| Formula | Symmetry | System | Theory | Remark | Result |
|---|---|---|---|---|---|
| interstitial H near the interface of HfO2 on GaN(0001) | - | 5.1 Å into the GaN from interface 2, the N face, (000-1), of GaN against HfO2, bonded to 1 N at charge +1, bonded to 3 Ga at charge -1 | TASK | one site in one model; shallow levels aren't counted | preferred charge state in the p-type limit (Fermi level at the GaN VBM) 1 e; lowest-energy charge state with the Fermi level at the GaN CBM -1 e |
| CH3N* → CH2N* + H* on the Sc/Si-terminated ScSi(010) surface (lattice constants c < a < b) | - | - | optB88-vdW//rev-vdW-DF2 | not checked against measurements | reaction energy with each species adsorbed separately -0.07 eV |
| interstitial Ta atom in OSG (SiCOH) with two methyl groups per three Si atoms | - | charge state 0, averaged over the lowest-energy site in each cell | PBEsol on r2SCAN geometries | not checked against measurements; the glass is a bond-switching model | solution energy with respect to elemental bulk Ta 4.36 eV; formation energy with μ_Ta set to the energy of an isolated Ta atom -4.57 eV |
| aluminum nitride (AlN) | - | Si atom occupying an Al lattice site paired with a vacancy on the Al sublattice, charge -1, spin 1/2, about C1 symmetry, nucleus: Al with 4 N at 1.86 to 1.89 Å, 1.88 Å from the atom with the most spin | HSE | - | aluminum-27 nuclear quadrupole coupling eQV_zz/h -4.41 MHz; quadrupole asymmetry parameter 0.89; integrated spin magnetization in the atom's Voronoi volume 0.003 electrons; net s-electron spin within the atom's projector augmented-wave sphere -0.003 electrons; l = 1 component of the spin population in the atom's PAW sphere -0.005 electrons; d-projected spin magnetization within the atom's PAW sphere 0.005 electrons |
| amorphous Ga-Zn oxide (Ga:Zn = 2:1) | - | O atom (neighbours Ga at 1.81 Å (which has 4 O), Zn at 1.93 Å (4 O), Ga at 1.93 Å (5 O); 3.43 Å from the defect) at an O vacancy (charge +2; the missing O was bonded to 2 Ga and 1 Zn; nearest metals Ga at 1.9 Å, Ga at 2.0 Å, Zn at 2.0 Å, Zn at 3.2 Å and Ga at 3.3 Å) | r2SCAN with a full core hole | such values missed their lab check; a learned potential made the glass; includes a lasting rearrangement of the glass | defect-induced shift of the same atom's O K-edge onset -0.23 eV; E_centroid(with defect) − E_centroid(without defect) for the same atom's O K-edge absorption 0.11 eV |
| crystalline Cr(C5H5)(CO)3H | - | molecular crystal, space group P21/c, Z = 4 in the primitive cell | r2SCAN+rVV10//rev-vdW-DF2 | the same calculation in rev-vdW-DF2 missed its lab check on differences between like compounds | electronic energy change on sublimation (no vibrational terms) 89.5 kJ mol⁻¹; enthalpy change on sublimation at 298 K 85.0 kJ mol⁻¹ |
| clean m-HfO2(001) | - | surface Hf atom (bonded to 5 O, and to O of the adsorbate; 0.8 Å below the adsorbate-free surface's top heavy atom; one of 2 alike) beside intact adsorbed Si(OEt)4, 0.95 nm⁻² coverage | r2SCAN ΔSCF on r2SCAN+rVV10 geometries | its lab check passed, but had no case like this; the surface is metastable, as it has a lower form; partly dissociated, with a bond stretched by over 18%; at best metastable, as a reacted form is lower; less sure for a transition metal in a compound | E_B(Hf 4f7/2) − E_B(substrate Hf 4f7/2) 0.02 eV; initial-state term of ΔE_B(Hf 4f7/2) relative to the substrate line -0.13 eV; final-state component of the Hf 4f7/2 CLS (referenced to the substrate line) 0.15 eV |
| hafnium zirconium oxide (HfZrO4) | No. 65 | La atom occupying a Zr lattice site | HSE | - | off-center displacement of La (charge state +1) 0.45 Å |
| Mn_Mo at the (211) twin boundary in C11b MoSi2 | - | area per solute atom of 0.85 nm² | RPBE | not checked against measurements | solute-induced change in the work of separation per solute atom in the Rice-Wang model, lowest-energy site on either fracture surface (negative = embrittling) -0.64 eV |
| zinc blende ZnO with Li on 25% of the cation sites and In on 25% of the cation sites | - | stress-free, one quasi-random Zn24Li12In12O48 cell | r2SCAN+rVV10 | - | effective CN of O 3.9; mean O bond length 1.995 Å |
| the reaction Si3H8* → SiH3SiHSiH3* + H* on Si-terminated tetragonal WSi2(112) precovered with 4.0 N(CH3)2 per nm² | - | 1.24 nm² cell | optB88-vdW//rev-vdW-DF2 | the same calculation in rev-vdW-DF2 missed its lab check on clean surfaces' barriers; it binds differently on the clean surface | change in transition-state energy from the clean surface, with both energies relative to the gas 0.85 eV |
| the fourth transition state in the aqueous cleavage of the In-O bond of In(OH)2(H2O)-OSi(OH)3 (a cluster model of a silicate of In) by H2O2 (keeping its O-O bond) | - | 3 further explicit waters, etchant at 1 mol/L, a path on which the metal first binds the new group; at this point: In-O breaks | B3LYP-D4/C-PCM | a structure keeps a stray imaginary mode | internuclear distance of the scissile In–O bond to the leaving group 3.173 Å; magnitude of the imaginary wavenumber 62 cm⁻¹ |